KNiNpS3 (space group Cmcm) / r2SCAN shifted to the HSE06 gap / refractive index in the long-wavelength limit: 2.57 / high-frequency dielectric constant ε$_∞$: 6.60 / real part of the complex refractive index at 589 nm: 3.28 / optical birefringence (λ → ∞): 0.585 / Δn(589 nm): 1.686 / direct absorption onset at α = 1 μm⁻¹: 1.96 eV
PaBr3Cl (space group Cmcm) / r2SCAN+rVV10 shifted to the HSE06 gap / refractive index in the long-wavelength limit: 1.84 / high-frequency dielectric constant ε$_∞$: 3.40 / real part of the complex refractive index at 589 nm: 1.88 / optical birefringence (λ → ∞): 0.176 / Δn(589 nm): 0.194 / Abbe number: 32
NiFe2O4 (space group P4122) / r2SCAN+U shifted to the HSE06 gap / refractive index in the long-wavelength limit: 2.22 / high-frequency dielectric constant ε$_∞$: 4.92 / real part of the complex refractive index at 589 nm: 2.32 / optical birefringence (λ → ∞): 0.005 / Δn(589 nm): 0.005 / Abbe number: 15; vs measured: NiFe2O4 (spinel, Fd-3m): electronic permittivity = 7 (at 5000 nm, real part at about 5 um, above lattice modes, infrared optical constants); NiFe2O4 (trevorite, Fd-3m): refractive index = 2.3 (at 589 nm)
InV9S12 (space group R-3) / r2SCAN shifted to the HSE06 gap / refractive index in the long-wavelength limit: 3.71 / high-frequency dielectric constant ε$_∞$: 13.8 / real part of the complex refractive index at 589 nm: 3.56 / optical birefringence (λ → ∞): 0.477 / Δn(589 nm): 0.495 / direct absorption onset at α = 1 μm⁻¹: 1.06 eV
Rb$_6$I$_5$Br (space group C2/m) / r2SCAN+rVV10 shifted to the HSE06 gap / refractive index in the long-wavelength limit: 1.68 / high-frequency dielectric constant ε$_∞$: 2.84 / real part of the complex refractive index at 589 nm: 1.72 / optical birefringence (λ → ∞): 0.000 / Δn(589 nm): 0.000 / Abbe number: 28
Mo$_2$AcNaO$_8$ (space group I$\bar{4}$) / r2SCAN shifted to the HSE06 gap / refractive index in the long-wavelength limit: 2.01 / high-frequency dielectric constant ε$_∞$: 4.02 / real part of the complex refractive index at 589 nm: 2.05 / optical birefringence (λ → ∞): 0.045 / Δn(589 nm): 0.049 / Abbe number: 30
Mn2O3(OH) (space group Pmc21) / r2SCAN+U shifted to the HSE06 gap / refractive index in the long-wavelength limit: 2.32 / high-frequency dielectric constant ε$_∞$: 5.39 / real part of the complex refractive index at 589 nm: 2.45 / optical birefringence (λ → ∞): 0.216 / Δn(589 nm): 0.238 / Abbe number: 13
AlLaSe$_3$ (space group C2/m) / r2SCAN+rVV10 shifted to the HSE06 gap / refractive index in the long-wavelength limit: 2.59 / high-frequency dielectric constant ε$_∞$: 6.71 / real part of the complex refractive index at 589 nm: 2.79 / optical birefringence (λ → ∞): 0.084 / Δn(589 nm): 0.096 / direct absorption onset at α = 1 μm⁻¹: 2.90 eV